DFT results

We ran r2SCAN on Y3AlO (Cmcm) and found that its formation energy is -1.46 eV/atom.